Simulation summary

r2SCAN+rVV10 run on ordered Ta₀.₂₅Nb₀.₇₅S₂ (R3m) (remark: doubtful: it includes the strain energy of another functional's geometry) finished: energy of mixing from TaS2 and NbS2 in the R3m structure = -6.604 meV/atom